Simulation summary

Formula	Symmetry	Method	Superconducting temperature by isotropic Eliashberg theory, with spin-orbit coupling [K]
cubic BaLa3Bi4	Pm-3m	isotropic Eliashberg theory in PBEsol, with spin-orbit coupling	0.0